DFT results

* Ti3Co4Ge4 (titanium cobalt germanide) (space group #71): DFT-PBEsol D(E) averaged from about 0.4 eV below to about 0.4 eV above E_F 0.769 states/eV per atom
* Ni-Ag-Al compound NiAg2Al3 (space group #187): rSCAN D(E) averaged from about 0.4 eV below to about 0.4 eV above E_F 0.296 states/eV per atom